## orthorhombic Y2GaIn2As in Amm2
PBE results
lattice constant a: 6.017 Å
lattice constant b: 4.463 Å
lattice constant c: 10.48 Å
density: 6.512 g/cm³
mean distance to the nearest neighbour: 2.968 Å
shortest distance from As to its first shell of neighbours: 2.971 Å

## tetragonal Ga3AsSb2 in I-4m2
PBEsol results
lattice constant a: 4.218 Å
lattice constant c: 17.88 Å
density: 5.510 g/cm³
mean distance to the nearest neighbour: 2.564 Å

## PbSe in Cmcm
rev-vdW-DF2 results
lattice constant a: 4.282 Å
lattice constant b: 11.99 Å
lattice constant c: 4.472 Å
density: 8.280 g/cm³
mean distance to the nearest neighbour: 2.846 Å
shortest distance from Se to its first shell of neighbours: 2.846 Å
experiment: PbSe (clausthalite, Fm-3m): density = 8.1 g/cm³ (288 K)

## monoclinic ZrTi2PdSi4 in Pm, under uniaxial strain of -1.5% in the [010] direction
PBEsol results
lattice constant a: 4.962 Å
lattice constant b: 3.615 Å
lattice constant c: 6.870 Å
density: 5.468 g/cm³
mean distance to the nearest neighbour: 2.465 Å
shortest distance from Ti to its first shell of neighbours: 2.519 Å

## rhombohedral ordered Mg0.25Zn0.75O in R3m
r2SCAN results
lattice constant a: 3.223 Å
lattice constant c: 31.48 Å
density: 5.002 g/cm³
mean distance to the nearest neighbour: 1.969 Å

## Pd3Ni3Si2 in Pmmm
PBEsol results
lattice constant a: 3.598 Å
lattice constant b: 3.680 Å
lattice constant c: 7.377 Å
density: 9.377 g/cm³
mean distance to the nearest neighbour: 2.534 Å

## hexagonal LaRu3SiSb in P-6m2, under uniaxial strain of +1.6% in the [1-100] direction
PBEsol results
lattice constant a: 5.806 Å
lattice constant c: 3.776 Å
density: 9.010 g/cm³
mean distance to the nearest neighbour: 2.616 Å
shortest distance from Si to its first shell of neighbours: 2.446 Å
longest distance from Si to its first shell of neighbours: 2.464 Å

## Co2RhNiP2 in P-62m, at 15 GPa
PBE results
lattice constant a: 5.970 Å
lattice constant c: 6.378 Å
density: 8.639 g/cm³
mean distance to the nearest neighbour: 2.242 Å
shortest distance from Co to its first shell of neighbours: 2.323 Å
longest distance from Co to its first shell of neighbours: 2.822 Å